crystal & symmetry & method & result \\
\hline
tetragonal tungsten bronze Ba3TiNb4O15 & - & r2SCAN meta-GGA & electron density of states mass 3.6 m_e; effective density of conduction states at 300 K 1.7e+20 per cm³; distance to the next conduction band 0.00 eV; hole mass 3.5 m_e; hole density of states mass 7.6 m_e; effective density of valence states at 300 K 5.2e+20 per cm³ \\
Ba2AmSbO6 & R-3 & r2SCAN meta-GGA & electron density of states mass 2.2 m_e; effective density of conduction states at 300 K 8e+19 per cm³; distance to the next conduction band of its spin 2.69 eV; distance to the conduction bottom of the other spin 1.86 eV; hole mass 3.2 m_e; hole density of states mass 4.9 m_e \\
sodium holmium thulium selenide (Na4Ho3TmSe8) & R-3m & r2SCAN+rVV10 & electron density of states mass 1.1 m_e; effective density of conduction states at 300 K 2.9e+19 per cm³; distance to the next conduction band 0.01 eV; hole mass 0.72 m_e; hole density of states mass 1.4 m_e; effective density of valence states at 300 K 4.3e+19 per cm³ \\
CsBeAsO4 & Pna2_1 & r2SCAN meta-GGA & electron density of states mass 0.49 m_e; effective density of conduction states at 300 K 8.6e+18 per cm³; distance to the next conduction band 1.10 eV; hole mass 4.7 m_e; hole density of states mass 5.2 m_e; effective density of valence states at 300 K 3e+20 per cm³ \\
cesium protactinium uranium sulfide (Cs4PaU3S12) & Im-3m & r2SCAN+rVV10 & electron density of states mass 7.4 m_e; effective density of conduction states at 300 K 5e+20 per cm³; distance to the next conduction band of its spin 0.00 eV; hole mass 0.63 m_e; hole density of states mass 2.9 m_e; effective density of valence states at 300 K 1.3e+20 per cm³ \\
LiMnInF6 & P42nm & r2SCAN+U & electron density of states mass 0.36 m_e; effective density of conduction states at 300 K 5.5e+18 per cm³; distance to the next conduction band of its spin 1.29 eV; distance to the conduction bottom of the other spin 0.31 eV; hole mass 4.0 m_e; hole density of states mass 15 m_e \\
francium nickel iodide (Fr2NiI5) & I4mm & r2SCAN+U+rVV10 & electron density of states mass 1.8 m_e; effective density of conduction states at 300 K 6e+19 per cm³; distance to the next conduction band of its spin 3.98 eV; distance to the conduction bottom of the other spin 1.15 eV; hole mass 1.4 m_e; hole density of states mass 1.9 m_e \\
yttrium cobalt iodide (Y7CoI12) & R-3 & r2SCAN+rVV10 & electron density of states mass 5.4 m_e; effective density of conduction states at 300 K 3.2e+20 per cm³; distance to the next conduction band 0.23 eV; hole mass 3.0 m_e; hole density of states mass 7.9 m_e; effective density of valence states at 300 K 5.6e+20 per cm³ \\
rubidium silver plutonium bromide (RbAgPu2Br8) & P2/m & r2SCAN+rVV10 & electron density of states mass 17 m_e; effective density of conduction states at 300 K 1.8e+21 per cm³; distance to the next conduction band of its spin 0.11 eV; hole density of states mass 28 m_e; effective density of valence states at 300 K 3.8e+21 per cm³; distance to the next valence band of its spin 0.09 eV \\
Hf2ON2 & P2/c & r2SCAN meta-GGA & electron density of states mass 4.5 m_e; effective density of conduction states at 300 K 2.4e+20 per cm³; distance to the next conduction band 0.06 eV; hole mass 1.2 m_e; hole density of states mass 2.8 m_e; effective density of valence states at 300 K 1.2e+20 per cm³ \\
C30H30ClNO6S & P1 & r2SCAN+rVV10 & electron density of states mass 12 m_e; effective density of conduction states at 300 K 1e+21 per cm³; distance to the next conduction band 0.30 eV; hole density of states mass 18 m_e; effective density of valence states at 300 K 2e+21 per cm³; distance to the next valence band 0.92 eV \\
potassium lithium lead oxide (KLi3PbO4) & P-1 & r2SCAN meta-GGA & electron density of states mass 0.53 m_e; effective density of conduction states at 300 K 9.8e+18 per cm³; distance to the next conduction band 1.34 eV; hole mass 5.2 m_e; hole density of states mass 11 m_e; effective density of valence states at 300 K 8.6e+20 per cm³ \\
SnB2O3F2 & P31m & r2SCAN meta-GGA & electron density of states mass 2.5 m_e; effective density of conduction states at 300 K 9.9e+19 per cm³; distance to the next conduction band 1.14 eV; hole mass 1.7 m_e; hole density of states mass 2.9 m_e; effective density of valence states at 300 K 1.2e+20 per cm³ \\
zinc-blende BeS & F-43m & r2SCAN meta-GGA & electron density of states mass 0.84 m_e; effective density of conduction states at 300 K 1.9e+19 per cm³; distance to the next conduction band 1.75 eV; hole mass 0.68 m_e; hole density of states mass 2.3 m_e; effective density of valence states at 300 K 8.6e+19 per cm³ \\
half-Heusler TaCoSn & F-43m & r2SCAN meta-GGA & electron density of states mass 2.7 m_e; effective density of conduction states at 300 K 1.1e+20 per cm³; distance to the next conduction band 0.41 eV; hole mass 1.3 m_e; hole density of states mass 5.6 m_e; effective density of valence states at 300 K 3.3e+20 per cm³ \\
Tl2Pt3SnS6 & P-3m1 & r2SCAN meta-GGA & electron density of states mass 0.66 m_e; effective density of conduction states at 300 K 1.3e+19 per cm³; distance to the next conduction band 0.98 eV; hole mass 1.7 m_e; hole density of states mass 9.2 m_e; effective density of valence states at 300 K 7e+20 per cm³ \\
Cd(SH)Cl & Pmn2_1 & r2SCAN meta-GGA & electron density of states mass 0.32 m_e; effective density of conduction states at 300 K 4.6e+18 per cm³; distance to the next conduction band 2.36 eV; hole mass 0.87 m_e; hole density of states mass 1.5 m_e; effective density of valence states at 300 K 4.6e+19 per cm³ \\
Ba3(VO)2(PO4)4 & P-1 & r2SCAN meta-GGA & electron density of states mass 9.6 m_e; effective density of conduction states at 300 K 7.5e+20 per cm³; distance to the next conduction band 0.01 eV; hole mass 5.5 m_e; hole density of states mass 4.8 m_e; effective density of valence states at 300 K 2.6e+20 per cm³ \\
quadruple perovskite Cs4Bi2MnCl12 & - & r2SCAN+U+rVV10 & electron density of states mass 1.3 m_e; effective density of conduction states at 300 K 3.7e+19 per cm³; distance to the next conduction band of its spin 0.19 eV; hole mass 1.9 m_e; hole density of states mass 3.5 m_e; effective density of valence states at 300 K 1.7e+20 per cm³ \\
strontium actinium protactinium antimonide (Sr2AcPaSb4) & P2/m & r2SCAN+rVV10 & electron density of states mass 1.2 m_e; effective density of conduction states at 300 K 3.3e+19 per cm³; distance to the next conduction band 0.03 eV; hole mass 0.42 m_e; hole density of states mass 0.52 m_e; effective density of valence states at 300 K 9.5e+18 per cm³ \\
NiFe2I6Br2 & P-3 & r2SCAN+U+rVV10 & electron density of states mass 4.5 m_e; effective density of conduction states at 300 K 2.4e+20 per cm³; distance to the next conduction band of its spin 0.02 eV; distance to the conduction bottom of the other spin 0.48 eV; hole mass 1.4 m_e; hole density of states mass 2.1 m_e \\
Nd2Hf2O5S2 & I4/mmm & r2SCAN meta-GGA & electron density of states mass 0.98 m_e; effective density of conduction states at 300 K 2.4e+19 per cm³; distance to the next conduction band 0.45 eV; hole mass 0.71 m_e; hole density of states mass 2.5 m_e; effective density of valence states at 300 K 9.9e+19 per cm³ \\
ordered GaSb0.5P0.5 & P-4m2 & r2SCAN+rVV10 & electron density of states mass 0.11 m_e; effective density of conduction states at 300 K 9.3e+17 per cm³; distance to the next conduction band 0.58 eV; hole mass 0.26 m_e; hole density of states mass 0.70 m_e; effective density of valence states at 300 K 1.5e+19 per cm³ \\
Tl2POF5 & I4mm & r2SCAN+rVV10 & electron density of states mass 1.1 m_e; effective density of conduction states at 300 K 2.8e+19 per cm³; distance to the next conduction band 0.95 eV; hole mass 1.3 m_e; hole density of states mass 2.3 m_e; effective density of valence states at 300 K 8.6e+19 per cm³ \\